DFT results

Q: What does r2SCAN+rVV10 give for the (101) surface plane of α-Ta5Si3?
A: The specific surface energy is 3.11 J/m².